AM05 gives the (11-20) surface of WC-type MoN (space group P-6m2) (8.6 Å film) (remark: doubtful: it includes the strain energy of another functional's geometry) a specific surface energy of 2.12 J/m².
SevenNet-l3i5 (machine-learned potential) predicts that CuAu-ordered AlGaN2 (space group P-4m2) has an excess enthalpy over a mechanical mixture of F-43m AlN and F-43m GaN of -4.117 meV atom⁻¹.
PET-OMat-S (machine-learned potential) gives IrPd3 (space group P-3m1) an elastic stiffness coefficient c44 of 41.01 GPa, a Voigt-Reuss-Hill Poisson ratio ν_VRH of 0.358, a longitudinal sound velocity v_l (polycrystalline) of 4.426 km/s, an aggregate shear-wave velocity V_S of 2.083 km/s and a θ_D^el of 282.7 K.
DFT-PBEsol predicts that the (111) surface of Au (space group Im-3m) (13.1 Å film) has a near-Fermi-level density of states (DOS, window half-width ≈ 0.2 eV) of 0.268 states/eV per atom.